compound; system; method; remark; heaped or upright form energy, taken relative to the flat-lying form [eV]
AlN(10-10)-supported Co_4 cluster (bare support); adsorption only, no surface reaction; DFT-PBEsol; the same calculation in r2SCAN+rVV10 missed its lab check; 0.17
a 3-atom W cluster on α-cristobalite SiO2(101) with 2.4 OSiMe3 and 2.4 OH per nm²; unreacted with the surface; r2SCAN+rVV10; "this method missed its lab check; may include a change of the surface itself; an atom lies within the surface; rests on an intact structure that is metastable against reacting with the surface; the flat form isn't level"; -0.07